Calculated properties

| compound | space group | method | computed minimum vertical gap between the valence and conduction bands [eV] | density ρ [g/cm³] | energy above the lowest-energy combination of other phases [meV atom⁻¹] |
|---|---|---|---|---|---|
| P2S3 | Pnma | HSE06+D3 | 1.32 | 2.77 | 155 |